Calculated properties

| Formula | Space group | System | lab value | Method | Remark | Result |
|---|---|---|---|---|---|---|
| tetragonal Cu6PtRh | No. 123 | - | - | HSE06 hybrid DFT | - | heat of formation -0.1 eV/atom |
| Ge2Si | Imm2 | - | - | DFT (PBEsol) | - | atomic volume 22 Å³ per atom |
| cubic BNbO4 | No. 216 | - | - | DFT (PBEsol) | - | computed smallest valence-to-conduction band gap at the same k-point 4.728 eV |
| hexagonal NSY2 | No. 194 | - | - | DFT-LDA | - | density of electronic states g(E) within roughly 0.2 eV on either side of the Fermi level 0.341 states/eV per atom |
| scheelite-type O4ScV | - | +1.5% (001) biaxial strain, out-of-plane dimension fixed | - | DFT (PBEsol) | - | strain energy Es 6.117 meV per atom; direction-averaged in-plane stress σip (positive for tension) 6.090 GPa |
| trigonal ordered Ga2.5Al0.5As2N | No. 156 | - | - | DFT (PBEsol) | - | heat of formation -0.2 eV/atom |
| tetragonal CuKNa4O2Se | No. 123 | - | - | vdW-DF3-opt1 | - | CBM effective mass 0.58 mₑ |
| cubic CaF6Ti | No. 225 | - | - | PBEsol+U | - | computed Eg 5.1 eV |
| trigonal AlIn2NSb2 | No. 156 | at 6 GPa | - | r2SCAN-L | - | atomic volume 24 Å³ per atom |
| monoclinic ordered AlP0.25As0.75 | No. 6 | - | - | r2SCAN meta-GGA | - | vL (polycrystal) 6.436 km s⁻¹; transverse elastic wave velocity in the polycrystal 3.664 km s⁻¹; ΘD (elastic) 431.1 K |
| orthorhombic ordered PbSbO2Br0.5Cl0.5 | No. 38 | uniaxial ε_[001] = +1.6%, ε⊥ = 0 | - | DFT (PBEsol) | - | min. optical phonon freq. at Γ (imag. as negative) 57.70 cm-1; mean electronic dielectric constant ε∞ 6.086; mean long-wavelength refractive index 2.467 |
| monoclinic GdOSi | No. 12 | +2% strain applied along the [11-20] axis | - | r2SCANh | - | net magnetization 0.0 μB/atom |
| PbAg2S2 | P-3m1 | - | - | DFT (PBEsol) | - | crystal density 7.591 g/cm3; average nearest-neighbour interatomic distance 2.673 Å; lattice parameter along the a axis 4.203 Å; unit-cell edge length c 6.963 Å; average nearest-neighbor distance at the 6-coordinate Pb site 2.957 Å |
| Al2PtPd | P4/mmm | - | - | DFT-LDA | - | density of electronic states g(E) within roughly 0.2 eV on either side of the Fermi level 0.328 states/eV per atom; Fermi velocity averaged over the Fermi surface 9.347 10⁵ m/s |
| tetragonal AgBHg2Se4 | No. 82 | - | - | PET-OMat-S (machine-learned potential) | - | heat of formation -0.1 eV/atom |
| tetragonal GaHfIr2 | No. 139 | - | - | MACE-MPA-0 (machine-learned potential) | - | Voigt–Reuss–Hill shear modulus 73.04 GPa; Hill-averaged Young's modulus 197.6 GPa; C11 302.2 GPa; C12 201.9 GPa; C13 195.1 GPa; C33 242.9 GPa |
| AgTi4 | I4/mmm | - | - | DFT-LDA | - | atomic volume 16 Å³ per atom |
| triclinic AgGaTe2 | No. 1 | - | AgGaTe2 (I-42d): formation enthalpy -140.2 kJ/mol | DFT (PBEsol) | - | heat of formation -0.1 eV/atom |
| tetragonal CuMg4Ni | No. 97 | - | - | HSE06 hybrid DFT | - | atomic volume 18 Å³ per atom |
| tetragonal ordered Sc0.5In0.5N | No. 129 | - | - | DFT (PBEsol) | without LO-TO splitting | highest optical phonon frequency at Γ 588 cm-1 |
| cubic ordered TaW0.5Mo0.5 | No. 216 | - | - | HSE06 hybrid DFT | - | heat of formation -0.1 eV/atom |
| orthorhombic Mo2SbSn3 | No. 42 | - | - | r2SCAN meta-GGA | - | crystal density 8.941 g/cm3; average nearest-neighbour interatomic distance 2.842 Å; lattice parameter along the a axis 5.494 Å; lattice parameter b 9.438 Å; unit-cell edge length c 9.595 Å; average nearest-neighbor distance at the 15-coordinate Sb site 3.286 Å |
| orthorhombic ordered RaFe2As0.5P1.5 | No. 38 | - | - | PET-MAD-S 1.6 (machine-learned potential) | without LO-TO splitting | highest optical phonon frequency at Γ 417 cm-1 |
| monoclinic NbS4Te2W2 | No. 8 | - | - | HISS | - | density of electronic states g(E) within roughly 0.2 eV on either side of the Fermi level 0.246 states/eV per atom |